First-principles data

Within DFT (PBEsol), SrMnO3 (C2221) (+3% biaxial strain in the (001) plane) (remark: not the ground state) is found to have a longest O–X distance (X = first-shell neighbor) of 1.966 Å and a strain perpendicular to the (001) plane of -1.474 %.

CeORbSe (Pmm2, No. 25) ((001) biaxial strain, ε = +1.2%) was studied in DFT (PBEsol), where its longest O–X distance (X = first-shell neighbor) equals 2.188 Å and its strain perpendicular to the (001) plane equals -1.821 %.

Within DFT (PBEsol), orthorhombic Ba2In2O5 is found to have a longest O–X distance (X = first-shell neighbor) of 2.146 Å.

Within DFT (PBE), BrClH4MnO2 (Cm, No. 8) ([010] axis strained uniaxially by +0.5%) is found to have a longest O–X distance (X = first-shell neighbor) of 0.996 Å.

Within DFT (PBE), O4SiSn (C2, No. 5) ((100) biaxial strain, ε = -1.5%) is found to have a longest O–X distance (X = first-shell neighbor) of 1.978 Å and a strain perpendicular to the (100) plane of 0.774 %.

Within DFT (PBE), GeO6Si2 (C222, No. 21) ([010] axis strained uniaxially by +1%) is found to have a longest O–X distance (X = first-shell neighbor) of 1.760 Å and an average Poisson strain of -0.325 %.

GeO6PbSiSr (Pmmm, No. 47) was studied in DFT (PBEsol), where its longest O–X distance (X = first-shell neighbor) equals 1.930 Å.

sinoite (N2OSi2) ((001) biaxial strain, ε = -1.5%) was studied in DFT (PBEsol), where its longest O–X distance (X = first-shell neighbor) equals 1.627 Å and its strain perpendicular to the (001) plane equals 0.298 %.

Within DFT (r2SCAN), GeHfO8Si2 (Pmmm, No. 47) is found to have a longest O–X distance (X = first-shell neighbor) of 1.968 Å.

W2MoO9 (Cmmm) (+2% biaxial strain in the (001) plane) was studied in DFT (PBEsol), where its longest O–X distance (X = first-shell neighbor) equals 1.937 Å and its strain perpendicular to the (001) plane equals -0.227 %.

Within DFT (LDA), TiO2-II (Pbcn) (+1% biaxial strain in the (100) plane) is found to have a longest O–X distance (X = first-shell neighbor) of 2.060 Å and a strain perpendicular to the (100) plane of -1.112 %.

MoO6W (Pmc21, No. 26) was studied in rev-vdW-DF2, where its longest O–X distance (X = first-shell neighbor) equals 2.037 Å.